With PBE, we obtain for In2GaP2As in Imm2 (+1.5% biaxial strain in the (001) plane) a lattice constant a of 4.210 Å, a lattice constant b of 4.227 Å, a lattice constant c of 17.45 Å, a density of 4.665 g/cm³, a mean distance to the nearest neighbour of 2.531 Å and a shortest distance from In to its first shell of neighbours of 2.580 Å.
Calculations on PdNi in Pmmn (no spin) with PBE yield a lattice constant a of 2.713 Å, a lattice constant b of 3.534 Å, a lattice constant c of 5.520 Å, a density of 10.36 g/cm³ and a mean distance to the nearest neighbour of 2.559 Å.
Calculations on Mn$_{3}$NiP$_{2}$ in Pmc2$_{1}$ with PBE yield a lattice constant a of 3.471 Å, a lattice constant b of 6.807 Å and a lattice constant c of 5.868 Å.
Calculations on Ba$_{2}$O$_{6}$SnTi in Fm$\bar{3}$m (under 6 GPa) with r2SCAN yield a lattice constant a of 8.043 Å, a density of 6.858 g/cm³ and a mean distance to the nearest neighbour of 2.149 Å.
With PBE, we obtain for V4Ru11Ge5 in R-3m a lattice constant a of 4.254 Å and a lattice constant c of 52.88 Å.
With PBE+D3(BJ), we obtain for SbSe$_{4}$V in P6$_{3}$/mmc (ε$_{biax}$ = -2.4% in the (0001) plane) a lattice constant a of 3.450 Å, a lattice constant c of 25.18 Å, a density of 6.253 g/cm³, a mean distance to the nearest neighbour of 2.642 Å, a shortest distance from V to its first shell of neighbours of 2.505 Å and a longest distance from V to its first shell of neighbours of 2.505 Å.
Calculations on AgBr$_{3}$Cu$_{2}$ in Cmcm with r2SCAN (remark: doubtful) yield a lattice constant a of 9.665 Å.
With PBEsol, we obtain for AlN$_{3}$Sc$_{2}$ in P$\bar{3}$m1 (ordering with P$\bar{3}$m1 symmetry, 33% of pairs unlike) a lattice constant a of 3.075 Å, a lattice constant c of 7.475 Å, a density of 4.311 g/cm³ and a mean distance to the nearest neighbour of 2.153 Å.
With PBE, we obtain for ordered Ti$_{2}$Ge$_{0.5}$Si$_{0.5}$ in P$\bar{6}$m2 (under 6 GPa) a lattice constant a of 4.416 Å, a lattice constant c of 5.276 Å, a density of 5.446 g/cm³, a mean distance to the nearest neighbour of 2.568 Å and a mean distance from the Ti site to its first shell of neighbours of 2.787 Å.
Calculations on HfNiSi$_{4}$ in P2/c with PBEsol yield a lattice constant a of 5.734 Å, a lattice constant b of 4.883 Å, a lattice constant c of 6.291 Å, a density of 6.617 g/cm³, a mean distance to the nearest neighbour of 2.371 Å and a β of the conventional cell of 95.21 °.
With r2SCAN, we obtain for GeHfO$_{8}$Zr$_{2}$ in Amm2 (under 1.5 GPa) a lattice constant a of 3.575 Å, a lattice constant b of 6.871 Å, a lattice constant c of 10.63 Å, a density of 7.145 g/cm³, a mean distance to the nearest neighbour of 1.956 Å and a shortest distance from Zr to its first shell of neighbours of 1.922 Å.
Calculations on Al$_{8}$Co$_{4}$Sc in I4/mmm (ε$_{biax}$ = +0.8% in the (110) plane) with PBEsol yield a lattice constant a of 8.381 Å, a lattice constant c of 5.068 Å, a density of 4.633 g/cm³, a mean distance to the nearest neighbour of 2.509 Å, a shortest distance from Sc to its first shell of neighbours of 2.797 Å and a longest distance from Sc to its first shell of neighbours of 3.240 Å.
Calculations on VNi9Al2 in P4/mmm with PBE yield a lattice constant a of 3.556 Å and a lattice constant c of 10.61 Å.
With PBE, we obtain for ordered Ta$_{0.5}$Nb$_{0.5}$Se$_{4}$ in P422 (ε$_{biax}$ = +1.6% in the (001) plane) a lattice constant a of 6.088 Å, a lattice constant c of 6.457 Å, a density of 6.284 g/cm³, a mean distance to the nearest neighbour of 2.628 Å, a shortest distance from Se to its first shell of neighbours of 2.611 Å and a longest distance from Se to its first shell of neighbours of 2.700 Å.
With r2SCAN, we obtain for AsIn$_{6}$Sb$_{5}$ in P3m1 a lattice constant a of 4.588 Å, a lattice constant c of 22.46 Å, a density of 5.566 g/cm³, a mean distance to the nearest neighbour of 2.788 Å, a shortest distance from Sb to its first shell of neighbours of 2.821 Å and a longest distance from Sb to its first shell of neighbours of 2.848 Å.
Calculations on ordered TiSi$_{0.625}$Ge$_{0.375}$ in Cm with PBE yield a lattice constant a of 9.964 Å, a lattice constant b of 7.828 Å, a lattice constant c of 6.667 Å, a density of 4.963 g/cm³, a mean distance to the nearest neighbour of 2.536 Å and a β of the conventional cell of 107.5 °.